Task: estimate the rev-vdW-DF2//r2SCAN+rVV10 result for the reaction Mg(dmae)2* → Mg vacancy + Mg(dmae)2(g) (dmae = 2-dimethylaminoethoxide) at a top Mg atom (originally bonded to 5 F) on MgF2(110) (1.58 nm² cell) (remark: not checked against measurements; a state may be metastable).
Answer: energy to desorb the etch product 5.49 eV

Q: What does HSE06-D3(BJ)//r2SCAN+rVV10 give for the reaction Al(py)2* + 3 F* → Al vacancy + AlF3(py)2(g) (py = pyridine) at a top Al atom (originally bonded to 6 F) on α-AlF3(01-12), six-coordinated site (1.92 nm² surface cell) (remark: not checked against measurements; a state may be metastable)?
A: The energy to desorb the etch product is 4.84 eV.